crystal; symmetry; case; method; remark; result
HoMgSn; I4/mmm; (101)-oriented surface, outermost layer half a layer of Mg, subsurface Ho; r2SCAN; -; γ_surf 1.4 J m-2
Er2HfS5; Pnma; hafnium vacancy defect; HSE06; "further charges may be stable; 4f levels left out"; "transition level ε(2+/0) measured from the VBM 0.63 eV; transition level ε(2+/0) measured down from the CBM 1.45 eV; transition level ε(0/2-) measured from the VBM 1.19 eV; transition level ε(0/2-) measured down from the CBM 0.89 eV; transition level ε(2-/4-) measured from the VBM 1.44 eV; transition level ε(2-/4-) measured down from the CBM 0.64 eV"
MnSnF4; P-1; (1-10)-oriented surface, outermost layer half a layer of Sn2F2, subsurface F; r2SCAN+U; -; "filled surface-state position with respect to the VB maximum 0.22 eV; mean in-plane tensile surface stress 0.2 N/m"
TeSe2; C2/m; (001)-oriented surface, outermost layer half a layer of Te, subsurface Se, from the bulk band edges; HSE06; -; ionization potential 4.8 eV
triclinic CaGe2O5; -; (010)-oriented surface, outermost layer O, subsurface CaGeO, from the bulk band edges; r2SCAN; -; ionization potential 7.0 eV
FeCoSn2; P2/m; (001)-oriented surface, outermost layer half a layer of CoSn, subsurface Sn and FeCo; r2SCAN; -; work function φ 4.4 eV
SrMg2N2; P-3m1; lithium at the strontium position; r2SCAN with HSE06 band edges; further charges may be stable; zero-phonon line for electron capture in charge state 0 2.60 eV
β-antimony trioxide; -; nitrogen at the oxygen position, 8e site at (0.15, 0.06, 0.86), most favorable growth conditions for the defect; r2SCAN with HSE06 band edges; -; "energy of formation for net charge +1 with the electron chemical potential at the VBM 2.16 eV; energy of formation for net charge 0 with the electron chemical potential at the VBM 2.75 eV; energy of formation for net charge -1 with the electron chemical potential at the VBM 3.44 eV"
beta-gallium oxide; -; oxygen vacancy defect neighboring magnesium at the gallium position; HSE06; -; "metastable transition level ε(+/0) measured from the VBM 3.45 eV; metastable transition level ε(+/0) measured down from the CBM 0.74 eV; metastable transition level ε(0/-) measured from the VBM 2.58 eV; metastable transition level ε(0/-) measured down from the CBM 1.61 eV"
zinc-blende GaSb; F-43m; Be on Ga's site next to a vacancy of Ga; HSE06; -; total magnetic moment in charge state -3 1 μ_B
SrRu2P2; I4/mmm; dilute Cu solute; r2SCAN; "it replaces Ru; with a chemical potential of -1.13 eV for the replaced atom"; ΔH_sol (elemental solute reference) 0.54 eV
cubic perovskite cesium calcium fluoride; Pm-3m; lanthanum at the calcium position, optimal growth conditions for forming the defect; r2SCAN with HSE06 band edges; further charges may be stable; energy of formation for net charge +1 with the electron chemical potential at the VBM -6.62 eV
PrNi2In; Pmma; (001)-oriented surface, outermost layer In, subsurface Pr; r2SCAN; -; work function φ 3.7 eV
CsLiCN2; P2/c; zinc at the lithium position; DD-RSH-CAM; -; "transition level ε(+/-) measured from the VBM 4.18 eV; transition level ε(+/-) measured down from the CBM 1.27 eV"
ScAlCO; P63mc; Mg on Al's site, in the growth that favours it most; r2SCAN with HSE06 band edges; further charges may be stable; formation energy (EF = Eg/2) 1.22 eV
NaCaMn2(HPO4)2(PO4); C2/c; (10-1) surface, ending in O (out of MnPO2) over O, MnPO (out of MnPO2) and O; r2SCAN+U; -; shift of the outer O atoms toward the vacuum, relative to the slab midplane -0.27 angstrom